HSE06 on r2SCAN geometries predicts that the 90° Shockley partial in Si (Fd-3m) (Burgers vector 1/6⟨112⟩, line along ⟨110⟩, glide plane (111), core structure: glide set, with the single-period reconstruction, dipole array with cores 19 Å apart) (remark: this method missed its lab check) has a highest filled level above the bulk valence band (with a bulk gap of 1.15 eV) of 0.10 eV and a lowest empty level above the bulk valence band (with a bulk gap of 1.15 eV) of 0.98 eV.

r²SCAN predicts that the basal 90° Shockley partial in ZnO (P6$_3$mc) (Burgers vector 1/3⟨1-100⟩, line along ⟨11-20⟩, glide plane (0001), core structure: glide set, unreconstructed, dipole array with cores 15 Å apart) (remark: the same calculation in HSE06 missed its lab check; the cell has little or no gap, so it may not be converged; bands overlap or are partly filled) has a highest filled level above the bulk valence band (over both cores, with a bulk gap of 1.26 eV) of 1.01 eV and a lowest empty level above the bulk valence band (over both cores, with a bulk gap of 1.26 eV) of 1.01 eV.

r²SCAN predicts that the threading screw (c-type) dislocation in GaN (P6$_3$mc) (Burgers vector [0001], line along [0001], core structure: double 6 ring, with bonds between like atoms, dipole array with cores 19 Å apart) (remark: the same calculation in HSE06 missed its lab check) has a highest filled level above the bulk valence band (with a bulk gap of 2.37 eV) of 1.07 eV and a lowest empty level above the bulk valence band (with a bulk gap of 2.37 eV) of 2.24 eV.

r²SCAN gives the perfect screw dislocation in BAs (F-43m) (Burgers vector 1/2⟨110⟩, line along ⟨110⟩, core structure: glide set, reconstructed with a double period, dipole array with cores 17 Å apart) (remark: the same calculation in HSE06 missed its lab check) a highest filled level above the bulk valence band (with a bulk gap of 1.4 eV) of 0.13 eV and a lowest empty level above the bulk valence band (with a bulk gap of 1.4 eV) of 0.82 eV.

r²SCAN gives the Frank partial of vacancy type in GaAs (F-43m) (Burgers vector 1/3⟨111⟩, line along ⟨110⟩, fault plane (111), core structure: 5/7 ring, with every atom fourfold, dipole array with cores 17 Å apart) (remark: the same calculation in HSE06 missed its lab check; the cell has little or no gap, so it may not be converged; bands overlap or are partly filled) a highest filled level above the bulk valence band (over both cores, with a bulk gap of 0.96 eV) of 0.48 eV and a lowest empty level above the bulk valence band (over both cores, with a bulk gap of 0.96 eV) of 0.46 eV.

HSE06 on r2SCAN geometries predicts that the perfect screw dislocation in InAs (F-43m) (Burgers vector 1/2⟨110⟩, line along ⟨110⟩, core structure: glide set, reconstructed with a double period, dipole array with cores 21 Å apart) (remark: this method missed its lab check) has a highest filled level above the bulk valence band (with a bulk gap of 0.36 eV) of 0.09 eV and a lowest empty level above the bulk valence band (with a bulk gap of 0.36 eV) of 0.36 eV.

HSE06 on r2SCAN geometries predicts that the Frank partial of vacancy type in Ge (Fd-3m) (Burgers vector 1/3⟨111⟩, line along ⟨110⟩, fault plane (111), core structure: 5/7 ring, with every atom fourfold, dipole array with cores 17 Å apart) (remark: this method missed its lab check; the cell has little or no gap, so it may not be converged) has a highest filled level above the bulk valence band (with a bulk gap of 0.77 eV) of 0.06 eV and a lowest empty level above the bulk valence band (with a bulk gap of 0.77 eV) of 0.28 eV.

dielectric-dependent r2SCAN hybrid on r2SCAN geometries predicts that the Frank partial of vacancy type in GaP (F-43m) (Burgers vector 1/3⟨111⟩, line along ⟨110⟩, fault plane (111), lowest core structure found, dipole array with cores 17 Å apart) (remark: the same calculation in HSE06 missed its lab check) has a highest filled level above the bulk valence band (over both cores, with a bulk gap of 2.35 eV) of 0.26 eV and a lowest empty level above the bulk valence band (over both cores, with a bulk gap of 2.35 eV) of 1.82 eV.

r²SCAN gives the perfect 60° dislocation in GaSb (F-43m) (Burgers vector 1/2⟨110⟩, line along ⟨110⟩, glide plane (111), core structure: Ga core: glide set, with a 5/7 ring and a single period; Sb core: glide set, with a 5/7 ring and its core atoms paired along the line, dipole array with cores 21 Å apart) (remark: the same calculation in HSE06 missed its lab check) a highest filled level above the bulk valence band (over both cores, with a bulk gap of 0.42 eV) of 0.11 eV and a lowest empty level above the bulk valence band (over both cores, with a bulk gap of 0.42 eV) of 0.24 eV.

HSE06 on r2SCAN geometries gives the perfect 60° dislocation in ZnS (F-43m) (Burgers vector 1/2⟨110⟩, line along ⟨110⟩, glide plane (111), core structure: glide set, with a 5/7 ring and a single period, dipole array with cores 19 Å apart) (remark: this method missed its lab check) a highest filled level above the bulk valence band (over both cores, with a bulk gap of 3.38 eV) of 1.56 eV and a lowest empty level above the bulk valence band (over both cores, with a bulk gap of 3.38 eV) of 2.73 eV.

HSE06 on r2SCAN geometries predicts that the Lomer edge dislocation in ZnSe (F-43m) (Burgers vector 1/2⟨110⟩, line along ⟨110⟩, glide plane (001), lowest core structure found, dipole array with cores 19 Å apart) (remark: this method missed its lab check; the crystal between the cell's cores is strongly sheared) has a highest filled level above the bulk valence band (over both cores, with a bulk gap of 2.42 eV) of 1.06 eV and a lowest empty level above the bulk valence band (over both cores, with a bulk gap of 2.42 eV) of 1.98 eV.

r²SCAN predicts that the 90° Shockley partial in AlP (F-43m) (Burgers vector 1/6⟨112⟩, line along ⟨110⟩, glide plane (111), core structure: glide set, with the double-period reconstruction, dipole array with cores 19 Å apart) (remark: the same calculation in HSE06 missed its lab check) has a highest filled level above the bulk valence band (over both cores, with a bulk gap of 1.92 eV) of 1.11 eV and a lowest empty level above the bulk valence band (over both cores, with a bulk gap of 1.92 eV) of 1.75 eV.